r2SCAN+rVV10 gives the reaction AlMe2Cl → AlMeCl* + Me* (dissociative adsorption) on bare monoclinic HfO2(-111) (1.31 nm² cell) (remark: other bonds change too) a saddle-point distance R(Al···O) of the bond formed in the reaction of 1.85 Å, a saddle-point distance R(C···Hf) of the bond formed in the reaction of 2.31 Å and a TS bond length of the scissile Al-C bond of 2.65 Å.